Simulation summary

Task: estimate the HSE06 ΔSCF on r2SCAN+rVV10 geometries result for a surface Zn atom (bonded to 4 O; 1.3 Å below the adsorbate-free surface's top heavy atom) beside the adsorbed product of the step OH* + H2O2 → OOH* + H2O on hydroxylated wurtzite ZnO(0001) (5.6 bridging OH/nm²) (surface coverage 0.92 nm⁻²) (remark: the slab has an unscreened polarization field; the slab's own field lowers the top's lines by roughly 0.2 eV against the substrate's; its calibration, in a metal, may not carry over; the product may have lower forms).
Answer: binding energy Eb of the zinc 2p3/2 level with respect to the vacuum level of the surface without adsorbates (calibrated to one measured line) 1024.84 eV